Crystal	Case	Method	Average of the Zr–O(C=O) bond lengths [Å]	Average Zr–OH bond length [Å]	Number of H-bonds donated by the solute to the outer waters	nHB accepted from outer-shell waters
[Zr(C5H7O2)2(OH)2] in water	octahedral, singlet, ligand bound by 4 carbonyl O; ligand, in any protonation state: acetylacetonate	B3LYP-D4/C-PCM with 12 explicit outer waters	2.169	2.001	2	6